- Cs2AgNbTe4 (space group C2): r2SCAN+rVV10 volume per atom 39.1 Å³/atom
- HfTa7SbTeO25 (space group Amm2): a calculation of effective masses (r2SCAN on HSE06's structure, without spin-orbit coupling) DOS effective mass of electrons m_de 0.62 mₑ, m*_DOS,h 1.08 mₑ, direction-averaged hole mass 1.30 mₑ, smallest vertical gap to the next band up among states near the conduction band edge 2.05 eV, smallest principal value of the conduction-band effective mass tensor 0.37 mₑ, energy separation between the CBM and the opposite-spin conduction band edge 0.00 eV